Simulation summary

At the r²SCAN level, the (201) BaCCu surface (C2/m) shows a work function of 2.52 eV.